formula & space group & system & theory & result \\
\hline
hafnium titanium zirconium oxide HfTiZr₂O₈ & Fmm2, no. 42 & fluorine incorporated on the oxygen sublattice (F_O) (4-fold site), 1 out of 16 & r2SCAN meta-GGA & lattice constant a 7.361 Å; lattice constant b 6.930 Å; lattice constant c 10.42 Å; mean distance from the doped site to its nearest neighbour 2.035 Å; change in volume per atom 0.519 % \\
BaSrCuO₂Br & R3m, no. 160 & - & DFT-LDA & lattice constant a 4.084 Å; lattice constant c 28.22 Å \\